r²SCAN run on LaMnCoSi₂ (space group I4̄m2, tetragonal) finished: maximum atomic magnetic moment μ_max = 3.26 Bohr magnetons, net magnetization = 0.00 T, magnitude of the spin polarization at the Fermi level = 0.0 %